Calculated properties

Compound & Symmetry & Case & Functional & Average nearest-neighbor distance [Å] & Shortest center-to-vertex distance in the S coordination polyhedron [Å] & Maximum distance from S to its first-shell neighbors [Å] \\
\hline
S8Ta3W & Imm2 & +2.4% biaxial strain in the (010) plane, other dimensions held & PBE+D3(BJ) & 2.462 & 2.437 & 2.490 \\